Calculated properties

compound, symmetry, system, theory, result
orthorhombic NbRuP, Pnma, "(010) slab, 3.7 Å thin film", r²SCAN, mean distance to the nearest neighbour 2.432 Å; distance between the film's outermost nuclei 2.432 Å; shortest distance between two atoms 2.405 Å
monoclinic As2Sb2Se3, C2/m, -, mBEEF, calculated band gap 0.00 eV